With r2SCAN+rVV10, we obtain for the reaction O-Ga(NMe2)2* + NH3 → O-Ga(NH2)(NMe2)* + HNMe2 (co-reactant's ligand exchange; following O-H* + Ga(NMe2)3 → O-Ga(NMe2)2* + HNMe2; the grafted Ga is bonded to one O and one OH of the surface) on (101)-oriented alpha-cristobalite SiO2 with a silanol number of 4.9 OH/nm2 (all single silanols) (cell area 1.63 nm²) (remark: not checked against measurements; includes a rearrangement of the surface) an energy of adsorption of the unreacted species (exothermic taken as negative) of -0.85 eV.